{"formula": "silicon", "case": "substitutional Pt atom next to a substitutional Sb atom (Pt(Si)–Sb(Si)), spin state with total moment 1 μB for defect charge 0 and 0 μB for defect charge -1", "xc": "HSE", "remark": "the spin is unsure; such values missed their lab check", "relaxation energy (charge 0, from the geometry of charge -1) [eV]": 0.20, "Huang Rhys factor (charge 0, from the geometry of charge -1)": 23, "effective phonon energy (charge 0, along the 0/-1 configuration coordinate) [meV]": 9, "relaxation energy (charge -1, from the geometry of charge 0) [eV]": 0.19, "Huang Rhys factor (charge -1, from the geometry of charge 0)": 15, "effective phonon energy (charge -1, along the 0/-1 configuration coordinate) [meV]": 12}
{"formula": "a-Ga-Zn-O (cation ratio Ga:Zn = 1:1)", "case": "Ga atom (bonded to 4 O at 1.84 to 1.88 Å), quenched structure 5, no defects", "xc": "r²SCAN", "remark": "such values missed their lab check; a learned potential made the glass", "quadrupole coupling C_Q of ⁷¹Ga [MHz]": 17.5, "field-gradient asymmetry η": 0.20}
{"formula": "a-InGaZnO (In:Ga:Zn = 10:1:1)", "case": "O atom (bonded to 4 In; 3.68 Å from the defect) at interstitial H (charge -1; as H on metal; nearest metals In at 1.9 Å, In at 2.2 Å, Ga at 2.9 Å, Zn at 2.9 Å and In at 3.1 Å)", "xc": "HSE06 on r²SCAN geometries", "remark": "such values missed their lab check; a learned potential made the glass; usually not the lowest form at this charge", "quadrupole coupling C_Q of ¹⁷O [MHz]": 1.11}
{"formula": "magnesium oxide", "case": "Na atom occupying a Mg lattice site next to a Ti atom occupying a Mg lattice site (Na(Mg)–Ti(Mg)), charge -1, S = 1, approximately C2v symmetry", "xc": "PBEsol on HSE06 geometries", "net spin on all the Mg atoms [electrons]": 0.11, "net spin on all the Na atoms [electrons]": 0.01, "net spin on all the O atoms [electrons]": 0.30, "net spin on all the Ti atoms [electrons]": 1.59}
{"formula": "buckled-dimer Si0.5Ge0.5(100)p(2×2) surface without adsorbates", "case": "surface Ge atom (bonded to 2 Si and Ge, and to Zr of the adsorbate; 0.2 Å below the adsorbate-free surface's top heavy atom; one of 2 alike) beside intact adsorbed ZrCl4, at a coverage of 0.82/nm²", "xc": "r²SCAN ΔSCF on r²SCAN+rVV10 geometries", "remark": "its lab check passed, but had no case like this; one random arrangement of the alloy; a 3p hole stands in for the 3d one", "core-level Ge 3d5/2 binding energy (from the vacuum level of the adsorbate-free surface, calibrated to one measured line) [eV]": 33.46, "core-level Ge 3d5/2 binding-energy shift (relative to the substrate's own line) [eV]": -0.46, "initial-state part of the Ge 3d5/2 shift (relative to the substrate's own line) [eV]": -0.44, "final-state (screening) part of the Ge 3d5/2 shift (relative to the substrate's own line) [eV]": -0.02}
{"formula": "ZnSe (F-43m) with P on 6.25% of the Se sites (1.4×10²¹ cm⁻³)", "case": "periodic array of neutral dopants, at the undoped r2SCAN lattice, no spin-orbit coupling", "xc": "HSE06 on r²SCAN geometries", "remark": "this method missed its lab check", "rise of the absorption edge (undoped host with as many holes in rigid bands) [eV]": 0.441, "optical effective mass (undoped host with as many holes in rigid bands) [m_e]": 0.693, "unscreened plasma energy (undoped host with as many holes in rigid bands) [eV]": 1.65}
{"formula": "NiSi2", "sg": "Fm-3m", "case": "N migration by the interstitial mechanism", "xc": "RPBE + harmonic transition-state theory on rescaled r²SCAN geometries and vibrations", "remark": "not checked against measurements", "log10 of the diffusivity in m²/s (100 °C)": -9.6, "log10 of the diffusivity in m²/s (400 °C)": -8.3, "log10 of the diffusivity in m²/s (800 °C)": -7.9, "activation energy of diffusion (Arrhenius slope at 400 °C) [eV]": 0.18, "log10 of the diffusion prefactor D0 in m²/s (400 °C)": -7.0}
{"formula": "crystalline InGaZnO4 (R3m) containing 7.7×10²⁰ cm⁻³ of substitutional La on 6.25% of the Zn positions", "case": "crystalline, separate Ga and Zn layers, periodic dopants (q = 0), undoped r2SCAN cell, w/o SOC", "xc": "LAK on r²SCAN geometries", "remark": "not checked against measurements", "band velocity relative to the undoped band's (corrected for the array's band folding, at the Fermi surface)": 0.98, "spectral weight kept by the unfolded band (at the Fermi surface) [%]": 97, "share of the band on La (at the Fermi surface) [%]": 0.6, "share of the band on the replaced atom before doping (at the Fermi surface) [%]": 0.5}
{"formula": "cubic gold", "sg": "Fm-3m", "case": "under (111)[1-10] shear, all other stress components relaxed", "xc": "GGA-PBEsol", "remark": "so low a stress is rough, and there may be a later peak", "true shear stress (at 1.4% shear strain) [GPa]": 0.22, "true shear stress (at 3.5% shear strain) [GPa]": 0.53, "true shear stress (at 7% shear strain) [GPa]": 0.81, "true shear stress (at 8.8% shear strain) [GPa]": 0.86, "true shear stress (at 10.5% shear strain) [GPa]": 0.84, "true shear stress (at 14% shear strain) [GPa]": 0.74}
{"formula": "F-43m SiGe containing 7.3×10²⁰ cm⁻³ of Be_Si defects (3.12% of Si sites)", "case": "long-range-ordered alloy, regularly spaced neutral dopants, constrained to the pristine r2SCAN cell, no SO coupling", "xc": "TASK on r²SCAN geometries", "remark": "not checked against measurements", "Fermi level below the valence band edge (undoped host with as many holes in rigid bands) [eV]": 0.501, "density of states at the Fermi level (undoped host with as many holes in rigid bands) [per eV per cm³]": 5e+21}
{"formula": "bare (10-10) surface of AlN", "case": "ordered monolayer of the sulfonic acid C18H38O3S (R-SO3H → RSO3* + H*, R = octadecyl, H* on a surface anion), areal density 4.32 nm⁻², 2-molecule supercell", "xc": "optB88-vdW on rev-vdW-DF2 geometries", "remark": "not checked against measurements", "reaction energy per molecule (from the uncoated surface and the gas, negative if favourable) [eV]": -6.58}
{"formula": "2H-MoSe2:Cl (P63/mmc, [Cl] = 5.0×10²⁰ cm⁻³, 1.56% of Se sites)", "case": "bulk layered crystal, periodic array of neutral dopants, at the undoped r2SCAN+rVV10 lattice, a competing form, site symmetry m", "xc": "r²SCAN+rVV10", "remark": "not checked against measurements", "energy relative to the preferred form with site symmetry 3m [eV]": -0.03, "mean nearest-neighbor distance of Cl [Å]": 2.566, "shortest nearest-neighbor distance of Cl [Å]": 2.498, "longest nearest-neighbor distance of Cl [Å]": 2.702, "displacement of Cl from the lattice site [Å]": 0.10, "magnetic moment per dopant [μB]": 0.98}
{"formula": "a-In-Zn-O (cation ratio In:Zn = 1:2)", "case": "In atom (bonded to 4 O; 3.87 Å from the defect) at an O vacancy with one H 2.4 Å away (charge -1; as H on metal; the missing O was bonded to 2 In and 2 Zn; the metals nearest to the vacant site are In at 1.8 Å, Zn at 2.2 Å, In at 2.4 Å, Zn at 2.4 Å and Zn at 3.5 Å)", "xc": "r²SCAN", "remark": "not checked against measurements; a learned potential made the glass; it may ionize in a larger cell; metals trap two of the electrons, and in HSE06 such forms are almost never as stable as charge +1; without the cell's charged background, about 0.2 eV higher per unit of positive charge; with the core hole its sign may differ", "initial-state In 1s binding-energy shift (relative to its element's mean in the defect-free film) [eV]": 0.44, "initial-state In 1s binding-energy shift (relative to the same atom without the defect) [eV]": 0.00}
{"formula": "aqueous cleavage of the Si-H bond of Si-H at a corner of a ten-atom cage cut from silicon and capped with H, as on a (111) face (a cluster model of silicon) by OH⁻ with N(CH3)4⁺", "case": "associative mechanism, 3 additional explicit waters, preformed etchant complex at 1 mol/L", "xc": "LC-ωPBE-D3(BJ)/SMD//B3LYP-D4", "remark": "this method missed its lab check; the change with temperature is unreliable", "log10 of the Eyring rate per bond in s⁻¹ (80 °C, 1 mol/L of preassociated etchant)": -0.1}
{"formula": "hexagonal lanthanum oxide", "sg": "P-3m1", "case": "O self-interstitial (O(i)), q = 0 e, O site (CN = 6), 1̄ (Ci) site symmetry, approximately C2h", "xc": "HSE06 at r²SCAN's lattice", "bond length O-O (at the defect) [Å]": 1.430}
{"formula": "hydroxylated monoclinic HfO2(001), with 7.6 bridging OH per nm²", "case": "C atom (in C5HF6O2; bonded to H and 2 C) of reacted hexafluoroacetylacetone (enol) (split into C5HF6O2 (on Hf) and H (on O)), coverage 0.95 per nm²", "xc": "r²SCAN on r²SCAN+rVV10 geometries", "remark": "other products may be lower", "Bader charge of C (ground state) [e]": 0.00, "Bader charge of C (with the core hole, counting its charge) [e]": -1.23, "adsorbate's gain of Bader electrons with the core hole (which overstates the charge transfer)": 0.11}